First-principles data

According to r2SCAN+rVV10, TiO2 (anatase, 8 f.u. cell, 4 Ce in place of Ti) (SQS, no configurational averaging, zero stress, space group: P21) (remark: not checked against measurements; the anatase cell is probably only metastable; the anatase cell is partly reconstructed) has a mean cerium–ligand distance of 2.251 Å, an ECoN(Ce) of 5.9, a mean titanium–ligand distance of 1.912 Å and an ECoN(Ti) of 4.9.